DFT results

[one-shot HSE06 on r2SCAN+rVV10 orbitals and geometries] polar o-phase (Pca21) HfO2 (111) film with 5 layers of metal ions and vacuum on both sides, P along c, 1 F⁻ added to the P+ surface and 1 H⁺ to the P− surface per 45 Å² (remark: this method missed its lab check; sensitive to the arrangement of H; the k-mesh can miss a band edge): E_vac − E_VBM(bulk) at the positive polar surface = 8.70 eV, ionisation potential from the bulk valence band maximum at the negatively polarised face = 7.27 eV
[r2SCAN+rVV10] polar o-phase (Pca21) Hf0.5Zr0.5O2 (111) film with 5 layers of metal ions and vacuum on both sides, both faces modified, each with 1 × (2 F replacing one O) per 45 Å² cell, Hf and Zr occupying alternate planes, polar along c (remark: not checked against measurements; the k-mesh can miss a band edge): IP of the P+ surface = 6.63 eV, ionization energy of the negative polar surface = 8.11 eV, electron affinity (positive polarization face) = 3.30 eV, χ (P⁻ surface) = 4.78 eV, calculated Eg (counting any surface states) = 3.3 eV
[one-shot HSE06 on r2SCAN+rVV10 orbitals and geometries] polar o-phase (Pca21) ZrO2 (111) film with 8 layers of metal ions and vacuum on both sides, polar c axis, coverage of 4 H2O per 46 Å² on each face (remark: not checked against measurements; some molecules are loosely bound and turn easily; sensitive to the arrangement of H; the k-mesh can miss a band edge): IP of the P+ surface = 4.24 eV, ionization energy of the negative polar surface = 8.46 eV, electron affinity (positive polarization face) = 0.83 eV, χ (P⁻ surface) = 5.05 eV, calculated Eg (counting any surface states) = 3.4 eV
[one-shot HSE06 on r2SCAN+rVV10 orbitals and geometries] freestanding anatase (I41/amd) TiO2 (001) slab with 6 cation layers, 2×2 cell, with 1 × (O replaced by 2 F) on each face per 57 Å² cell (remark: this method missed its lab check; the k-mesh can miss a band edge): ionisation energy from the bulk band edge (mean of both faces) = 8.68 eV
[one-shot HSE06 on r2SCAN+rVV10 orbitals and geometries] 10-cation-layer free-standing (11-20) slab of hexagonal wurtzite ZnO (P63mc), 1 HCl adsorbed on each surface per 29 Å² cell (remark: not checked against measurements; sensitive to the arrangement of H; the k-mesh can miss a band edge): ionisation potential averaged over the two faces = 8.13 eV, electron affinity averaged over both surfaces = 5.36 eV, calculated Eg (counting any surface states) = 2.8 eV